DFT results

Crystal; Space group; Functional; net spin moment [μB per atom]
BeThN2; Cmc2_1; r²SCAN+rVV10; 0.0
Zr2TeS; P-6m2; DFT-r2SCAN; 0.0
NaSnP; P63mc; optB86b-vdW; 0.0
Pb2YTaO6; Fm-3m; DFT-r2SCAN; 0.0
Li7Ba2Pd; R3m; DFT-PBEsol; 0.0
monoclinic KClO3; P21/m; r²SCAN+rVV10; 0.0
2H-LiNbSe2; -; DFT-HSE06; 0.0
Li2AgGe; Fm-3m; DFT-PBE; 0.0
Hg2SiSe4; I-4; r²SCAN+rVV10; 0.0
Cs3Tl(TeO3)2; P3; DFT-r2SCAN; 0.0
CoSCl; Pmmn; r²SCAN+rVV10; 0.0
CaThB2N2; Amm2; DFT-r2SCAN; 0.0
Ca2IrH6; Fm-3m; DFT-HSE06; 0.0
HgGa2Se4; C2/m; HSE06+D3; 0.0
RbOCN; Pnma; DFT-r2SCAN; 0.0
Rb2Cu2TiSe4; C222; r²SCAN+rVV10; 0.0
NaCaTi2VSiO10; P2_1; DFT-r2SCAN; 0.0
Li3Ir; Fm-3m; DFT-r2SCAN; 0.0
ordered Hg0.2Zn0.8Te; I-4; r²SCAN+rVV10; 0.0
Sr2ThSn2As4; P-3m1; r²SCAN+rVV10; 0.0
Be(OH)F; Pmn2_1; DFT-HSE06; 0.0
α-As2Se3; -; r²SCAN+rVV10; 0.0
zeta-Ta4C3; -; DFT-r2SCAN; 0.0
K6NaAuSe3; P63mc; r²SCAN+rVV10; 0.0